TaNb2VC2 (P3m1)
functional: DFT-PBEsol
lowest optical phonon frequency at Γ (imaginary shown as negative): 71.64 cm^-1